Formula  Symmetry  System  Method  Remark  Result
loss of one H from adsorbed SiH3N(C(CH3)(NCH(CH3)2))(CH(CH3)2) to adsorbed SiH2N(C(CH3)(NCH(CH3)2))(CH(CH3)2) plus adsorbed H on Ni/Si-terminated NiSi(010) in the b < a < c setting  -  -  optB88-vdW//rev-vdW-DF2  not checked against measurements; a lower, chelated state may have been missed  ΔE of reaction with adsorbates at infinite separation -0.77 eV
Al(CH3)2Cl adsorbed on Al-terminated γ-TiAl(110) precovered with 3.7 CH3CH(CH3)O per nm²  -  1.37 nm² surface supercell  r2SCAN+rVV10//rev-vdW-DF2  the same calculation in rev-vdW-DF2 missed its lab check on clean surfaces; an adsorbed state may be short-lived; the search may have missed a lower arrangement of the layer; the slab's lower magnetic state isn't used  adsorption energy E_ads (negative = bound) -0.51 eV
acid dissociation [Y(C2H6O7P2)(H2O)7]⁺(aq) ⇌ [Y(C2H5O7P2)(H2O)6](aq) + H2O + H⁺(aq)  -  ligand, in any protonation state: 1-hydroxyethane-1,1-diphosphonate  ωB97M-V/C-PCM//B3LYP-D4 with no outer waters and a literature proton hydration energy  the same calculation in ωB97M-V/SMD missed its lab check  ionisation constant pKa at 25 °C 5.1
AlTa2C  P6_3/mmc  iridium at an interstitial site (Ir_i)  r2SCAN  -  μ(Ir) 0 Bohr magnetons; trace of the relaxation volume tensor 14.5 Å³; closest Ir-Al contact 2.28 Å; closest Ir-Ta contact 2.84 Å
diamond-cubic Ge  Fd-3m  Bi on Ge's site next to S on Ge's site, net spin 0 μB at charge +1 and 1 μB at charge 0  HSE06  it has rearranged away from the named sites; one charge is never the lowest (negative U); such values missed their lab check  relaxation energy in charge state +1, from the equilibrium geometry of charge state 0 0.33 eV; Huang–Rhys factor in charge state +1, starting from the geometry of charge state 0 23; 1D effective phonon energy ħΩ, charge +1, +1/0 CCD 14 meV; 1D effective phonon energy ħΩ, charge 0, +1/0 CCD 9 meV; free-to-bound emission linewidth at 0 K (hole capture in charge state 0) 0.16 eV
amorphous ZrO2 on an amorphous Al2O3 substrate  -  O atom (bonded to 2 Zr at 1.97 to 2.00 Å with an angle of 142°; 5.4 Å from the defect's centre; 5.1 Å into the amorphous ZrO2 from the other interface) at an O vacancy (charge 0; 1.8 Å into the amorphous ZrO2 from the interface) in a stack  PBEsol ΔSCF on HSE06 geometries  atoms' shifts narrowly missed their lab check; one small model of the interface  O 1s CLS vs. mean BE inside defect-free a-ZrO2 -0.41 eV; O 1s initial-state shift with respect to the average binding energy in the interior of the amorphous ZrO2 without the defect -0.29 eV; screening contribution to the O 1s binding-energy shift with respect to the average inside the a-ZrO2 without the defect -0.12 eV
ordered Hf0.5Zr0.5O2  P2_1  lithium at an interstitial site (Li_i), ordered alloy, chemical potentials referenced to the elemental phases  r2SCAN with HSE06 band edges  a lower state may be missing; not checked against measurements  energy of defect formation with the Fermi level at the gap centre -0.56 eV; stable charge state q at midgap E_F 1 e
H-modified W(110) (3.5 H nm⁻² added to the bare surface)  -  recoil ejection of WH from the surface, whole WH group kicked away from the surface along its normal, ligands shared with neighbours included, 10 W-W and 2 H-W surface bonds, W 1.06 Å below the topmost atom, 0.85 nm² slab cell at 0 K, single trajectory, 10.88 eV recoil  r2SCAN molecular dynamics  -  polar angle of the outgoing velocity as the W comes free 21 deg; kinetic energy of W parallel to the surface at the moment of escape 0.05 eV; substrate kinetic energy as the tungsten atom escapes from the surface 0.42 eV; largest slab-atom displacement at the moment the ejected W comes clear 0.36 Å
Ti on Ru's site in amorphous Ru50Zr50  -  mean over sites  r2SCAN  a learned potential made the glass  atoms-in-molecules (AIM) charge on Ti 0.87 e; Bader volume of Ti 12.9 Å³; magnetic moment per Ti atom 0 Bohr magnetons; d_NN of Ti 2.42 Å
ordered AlSb0.125As0.875  F-43m  boron dopant on an arsenic site (B_As), ordered alloy, Wyckoff position 4b coordinated by 4 Al atoms at 2.48 Å on average, using elemental reservoirs  rev-vdW-DF2 with HSE06 band edges  not checked against measurements  energy of defect formation with the Fermi level at the gap centre 2.87 eV; stable charge state q at midgap E_F -2 e
Al substituting for Ti at the Σ5 (310)[001] symmetric tilt grain boundary in rock-salt TiN  -  substituting on the most open Ti site, one solute atom per 0.57 nm²  r2SCAN  not checked against measurements  segregation energy from substitutional solution in the TiN bulk (negative when the solute is bound) 0.47 eV
α-aluminium oxide  R-3c  ruthenium at an interstitial site (Ru_i), charge 0, spin 1, about S6 symmetry, nucleus: Al with 6 O at 1.85 to 2.01 Å, 2.81 Å from the atom with the most spin, mean of 6 alike  HSE06  the ground state is unsure; the isotropic part lacks core polarization  isotropic ²⁷Al HFCC -1.74 MHz; axial part b of the aluminum-27 hyperfine interaction (A∥ = A_iso + 2b) 0.71 MHz
zircon-type hafnium orthosilicate  -  phosphorus-yttrium pair (P_Si–Y_Hf), q = 0  r2SCAN  such values missed their lab check  initial-state chemical shift of the O 1s binding energy with respect to the defect-free host, averaged over 2 atoms located 4.5 Å from the center of the defect 0.07 eV
P42/nmc-phase Hf0.75Zr0.25O2 whose cation sites are 12.5% Gd and whose O sites are 3.12% vacant, the vacancies compensating the dopant  -  stress-free, Hf21Zr7Gd4O62 SQS supercell, one configuration  LDA  not checked against measurements; nearer to cubic than to tetragonal  pseudocubic short-axis length 5.061 Å; intermediate pseudocubic lattice parameter 5.064 Å; longest edge of the pseudocubic cell 5.080 Å
amorphous InGaZnO4 quenched at 3 K/ps  -  In atom (bonded to 5 O; 2.67 Å from the defect) at interstitial H (charge +1; as a hydroxyl; nearest metals Ga at 2.2 Å, Zn at 2.4 Å, Zn at 2.4 Å, Zn at 2.5 Å and In at 2.7 Å)  LAK on r2SCAN geometries  such values missed their lab check, which had only other elements; a learned potential made the glass  ¹¹⁵In NQCC (C_Q) -212 MHz
Si-H/NH-terminated β-Si3N4(0001) at 6.0 and 6.0 nm⁻² respectively  -  etch step (*N)2(*NH)SiH + H2O(g) → (*N)2SiH(OH)···*NH2 (H2O adding across the Si-N back bond (to *NH)), 1.50 nm² supercell  r2SCAN+rVV10  not checked against measurements  adsorption energy ΔE_ads of the unreacted species (more negative = more strongly bound) -0.42 eV; ΔE_rxn from isolated reactants to product 0.52 eV
near-surface O diffusion into the Al-terminated RuAl(100) slab  -  5.6 at./nm² of adsorbed O (4 per simulation cell), surface-to-subsurface migration of the weakest-bound atom between its most stable sites, final depth up to 2.15 Å, others as surface spectators  rev-vdW-DF2  not checked against measurements; the saddle leads to a state with another adatom moved  overall barrier height excluding zero-point energy 3.05 eV
bare (101) surface of anatase TiO2  -  ordered monolayer of the sulfonic acid C10H5F17O3S (R-SO3H → RSO3* + H*, R = 1H,1H,2H,2H-perfluorodecyl, H* on a surface anion), 2.58 molecules/nm², 1 per cell  BEEF-vdW on rev-vdW-DF2 geometries  this kind of calculation missed its lab check; such changes were mostly too negative  ΔΦ (vacuum level shift, no band bending) 0.15 eV
the reaction Al(CH3CH(CH2)CH3)2* + CuI* → Al(CH3CH(CH2)CH3)2I* + Cu* on Al/Cu-terminated θ-CuAl2(101)  -  -  optB88-vdW//rev-vdW-DF2  this method puts whole depositions too far uphill  ΔE of reaction with adsorbates at infinite separation 0.19 eV
rhombohedral LN  R3c  rhenium dopant on a niobium site (Re_Nb)  DD-RSH-CAM  -  zero-phonon line (ZPL) for hole capture at q = +1 3.47 eV; relaxation energy for hole capture in charge state +1 1.14 eV; mean phonon energy ħω for hole capture at q = +1 89 meV; lower bound on the electron–phonon coupling strength (Huang–Rhys S) for hole capture at defect charge +1 12.8; crossing-point barrier for nonradiative multiphonon hole capture by the center in charge state +1 1.20 eV; emission peak energy for radiative hole capture in charge state +1 2.34 eV
added silver atom in borosilicate glass with B:Si = 4:15  -  charge -1, Fermi level at the gap centre, ⟨lowest-energy site⟩ averaged over the simulation cells  r2SCAN+rVV10 on r2SCAN geometries  not checked against measurements; the glass is a bond-switching model  solution energy with respect to elemental bulk Ag 4.43 eV; E_sol vs. isolated Ag atom 1.26 eV
hydrolytic cleavage of the silicon–oxygen bond of the SiGe model compound SiH2(GeH3)-OH by H2O in an aqueous medium  -  3 additional explicit water molecules, pure water, associative mechanism  DLPNO-CCSD(T)/CBS//B3LYP-D4 plus ωB97M-V/SMD solvation  this method missed its lab check; in ωB97M-V/SMD it lies below a neighboring minimum, so is no barrier from that side  ΔG‡(TS1) relative to separated reactants (Si–O formation + 2 H transfers, 25 °C) 106.5 kJ mol⁻¹; Gibbs free energy of TS2 (Si–O bond cleavage with 2 H transfers) relative to the separated reactants at 25 °C 106.2 kJ mol⁻¹
ZnO (zinc(II) oxide)  -  copper-lithium pair (Cu_Zn–Li_Zn), charge -1, spin 1/2, about Cs symmetry, nucleus: O with 1 Cu at 1.86 Å, 2 Zn at 1.94 Å and 1 Li at 2.03 Å, 1.86 Å from the atom with the most spin  HSE06  -  ¹⁷O principal hyperfine coupling constant (smallest in magnitude) -13.5 MHz; oxygen-17 hyperfine interaction tensor eigenvalue with the middle absolute value -13.6 MHz; ¹⁷O A-tensor eigenvalue of largest magnitude -72.9 MHz; core contribution to the ¹⁷O Fermi contact term 15.9 MHz
amorphous oxide of In and Ga in the atomic ratio 2:1  -  O atom (neighbours In at 2.07 Å (which has 5 O), In at 2.08 Å (5 O), In at 2.24 Å (6 O)), pristine, quenched model 5, 1 eV broadening, energies calibrated against the measured ZnO peak  LAK with a full core hole on r2SCAN geometries  not checked against measurements; a learned potential made the glass  X-ray absorption cross-section σ at O K-edge peak 1 of 3 0.76 Mb; O K-edge XAS intensity at the top of peak 2 of 3 (as a cross section) 0.92 Mb; photoabsorption cross-section σ at the 3rd of 3 O K-edge peaks 0.47 Mb
monoclinic hafnium dioxide  -  lutetium-lithium pair (Lu_Hf–Li_i), charge +1, spin 1/2, about C1 symmetry, nucleus: O with 3 Hf at 2.06 to 2.14 Å, 2.65 Å from the atom with the most spin  HSE06  -  ¹⁷O principal hyperfine coupling constant (smallest in magnitude) 2.99 MHz; oxygen-17 hyperfine interaction tensor eigenvalue with the middle absolute value 3.36 MHz; ¹⁷O A-tensor eigenvalue of largest magnitude -25.9 MHz; core contribution to the ¹⁷O Fermi contact term 8.13 MHz
polar orthorhombic (Pca21) Hf0.5Zr0.5O2 with Al on 6.25% of the cation sites and P on 6.25% of the cation sites  -  stress-free, one quasi-random Hf14Zr14Al2P2O64 cell  HSE06  not checked against measurements; uncertain, as one strain is very soft  polycrystalline bulk modulus in the Hill approximation 159 GPa; G_H 79 GPa
amorphous In-Ga-Zn oxide (In:Ga:Zn = 2:3:1)  -  O atom (bonded to 2 In and 1 Ga; 2.92 Å from the defect) at an O vacancy (charge 0; the missing O was bonded to 1 In, 2 Ga and 1 Zn; nearest metals In at 1.6 Å, Ga at 1.7 Å, Ga at 2.3 Å, Zn at 2.8 Å and Ga at 3.4 Å)  r2SCAN  such values missed their lab check; a learned potential made the glass  ¹⁷O QCC (C_Q) 4.29 MHz; electric-field-gradient (EFG) asymmetry η 0.74
amorphous In-Ga-Zn-O (In:Ga:Zn = 1:1:4)  -  In atom (with a share of the trapped electrons; neighbours O at 2.06, 2.09 and 2.13 Å; nearest metal Zn at 2.76 Å; 1.78 Å from the defect) at an O vacancy (charge 0; the missing O was bonded to 1 In and 2 Zn; nearest metals Zn at 1.6 Å, Zn at 1.7 Å, In at 1.8 Å, Zn at 2.8 Å and In at 3.0 Å)  HSE06 on r2SCAN geometries  such values missed their lab check, which had only other elements; a learned potential made the glass; the sign means little, as η is near 1  ¹¹⁵In NQCC (C_Q) -166 MHz; electric-field-gradient (EFG) asymmetry η 0.94
reaction Ni(dmap)2* → Ni(CH3N(CH3)CH2C(CH3)O)(dmap)* + H* on Al/Ni-terminated NiAl(110) precovered with 7.3 CH3 per nm²  -  1.64 nm² cell, dmap: 1-dimethylamino-2-propoxide  r2SCAN+rVV10//rev-vdW-DF2  the same calculation in rev-vdW-DF2 missed its lab check on clean surfaces' barriers; it binds differently on the clean surface  ΔΔE_TS (covered − clean, each vs. gas phase) 1.61 eV
amorphous HfO2 on monolayer WSe2  -  added F atom (bonded to 2 W at 2.09 to 2.14 Å with an angle of 96°; 2.0 Å into the monolayer WSe2 from the interface) at a Se vacancy with added 2 F (charge -2; 1.2 Å into the monolayer WSe2 from the interface) in a stack  HSE06 ΔSCF on HSE06+D3(BJ) geometries  atoms' shifts narrowly missed their lab check; one small model of the interface  F 1s binding energy referenced to the valence band maximum of monolayer WSe2, single-line calibrated 683.11 eV
GaAs (gallium(III) arsenide)  -  zinc-vacancy pair (Zn_Ga–V_Ga), total magnetic moment 2 μB for q = 0 and 1 μB for q = -1  HISS  the same atoms are lower as another defect; it has rearranged away from the named sites; one vibration describes it poorly; such values missed their lab check  Huang–Rhys factor in charge state 0, starting from the geometry of charge state -1 40; 1D effective phonon energy ħΩ, charge 0, 0/-1 CCD 15 meV; Huang–Rhys factor in charge state -1, starting from the geometry of charge state 0 43; 1D effective phonon energy ħΩ, charge -1, 0/-1 CCD 16 meV; FWHM at 0 K of the luminescence from electron capture by a centre of charge 0 0.07 eV; free-to-bound emission linewidth at 0 K (hole capture in charge state -1) 0.08 eV
amorphous oxide of Ga and Zn in the atomic ratio 1:5  -  Ga atom (with a share of the trapped electrons; neighbours O at 1.87, 1.87 and 1.89 Å; nearest metal Ga at 2.50 Å; 1.58 Å from the defect) at an O vacancy with one H 2.3 Å away (charge -1; as H on metal; the missing O was bonded to 2 Ga and 1 Zn; the metals nearest to the vacant site are Ga at 1.6 Å, Ga at 1.8 Å, Zn at 2.5 Å, Zn at 2.9 Å and Zn at 3.3 Å)  r2SCAN ΔSCF  not checked against measurements; a learned potential made the glass; metals trap two of the electrons, and in HSE06 such forms are almost never as stable as charge +1; without the cell's charged background, about 0.2 eV higher per unit of positive charge  Ga 2p XPS binding energy shift vs. the mean over Ga atoms in the defect-free film -0.54 eV